First-principles data

crystal; symmetry; case; functional; result
AgHf₄N₃; #166; (011̄8) face; r2SCAN; work function 3.1 eV
Li8BiMg48Sc7O64; I4/mmm; -; r2SCAN; net moment 0.0 μB per atom
Sr₂CuGaO₃S; #129; -; r2SCAN; "density 5.50 g/cm³; energy above competing phases 13 meV/atom; cohesive energy 4.92 eV/atom"
CuTi₁₆Sn₃O₄₀; #1; -; r2SCAN; "largest atomic moment 1.02 μB; magnetisation 0.00 T; size of the spin polarisation at Fermi level 0.00 %; lead of parallel spins over the best other order -11 meV per magnetic atom"